Simulation summary

With DFT-PBE, we obtain for a neutral C-site vacancy (next to 6 Ta) in TiTa2NbC4 (space group R3m, No. 160) (32-atom cell, from the pure elements) a defect formation energy of 0.5 eV.
With DFT-PBEsol, we obtain for a neutral H interstitial in Pt2Sn3 (space group P63/mmc, No. 194) (30-atom cell, Pt-rich) a defect formation energy of 0.8 eV.